compound	case	method	remark	¹⁷O A-tensor eigenvalue of smallest magnitude [MHz]	¹⁷O principal hyperfine coupling constant (middle by magnitude) [MHz]	¹⁷O A-tensor eigenvalue of largest magnitude [MHz]	core-polarisation term of the isotropic ¹⁷O HFCC [MHz]
theta-aluminum(III) oxide	Va_O center, charge -1, spin 1/2, on the O site with 3 Al at a mean 1.79 Å, about Cs symmetry, nucleus: O with 4 Al at 1.88 to 1.98 Å, 4.4 Å from the atom with the most spin, mean of 2 alike	HSE06 hybrid DFT	-	-33.6	-33.8	-44.3	2.02
monoclinic hafnium(IV) oxide	N_i-N_i associate, charge +1, spin 1/2, about C1 symmetry, nucleus: O with 1 N at 1.38 Å and 3 Hf at 2.12 to 2.52 Å, 1.38 Å from the atom with the most spin	HSE06 hybrid DFT	this charge is never the stable one	9.27	12.6	-54.4	16.2
alpha-quartz silicon(IV) oxide	Al_Si-B_Si associate, charge -1, spin 1/2, about C1 symmetry, nucleus: O with 1 B at 1.53 Å and 1 Al at 1.84 Å, with the most spin	HSE06 hybrid DFT	HSE06, which gave the structure, may spread the hole too far	75.5	76.4	-310	108